First-principles data

Compound, Space group, Method, Remark, Result
Ba1 Ru1 Si1, "Cmcm, #63", r2SCAN+rVV10, elastically unstable, 44 component of the elastic stiffness tensor in Voigt notation 3.5 GPa; 55 component of the elastic stiffness tensor in Voigt notation 56.7 GPa; 66 component of the elastic stiffness tensor in Voigt notation -4.5 GPa
Al1 Cl6 N1 S2, "P2_1/m, #11", r2SCAN+rVV10, -, energy above the convex hull 58 meV per atom; E_coh per atom 3.10 eV/atom; D_calc 2.12 g/cm³
Nb8 Pt1 Se20, "C2/m, #12", r2SCAN+rVV10, -, density of states at the Fermi level 0.24 per eV per atom
Am2 Co1 O4, "P-1, #2", r2SCAN+U, "Two compounds that might be among its lowest competing phases, Co5Am6O15 (structure by analogy, space group R32, with 26 atoms in its primitive cell) and Co3Am4O10 (structure by analogy, space group P2_1/c, with 68 atoms in its primitive cell), went uncalculated, so the energy above the hull may be too low", energy above the convex hull 188 meV per atom